When substitutional Hg (Hg_In) in bct In (on 1 of 32 sublattice sites) is calculated with optPBE-vdW, the density of states within about 0.4 eV of the Fermi energy is 0.472 states/eV per atom.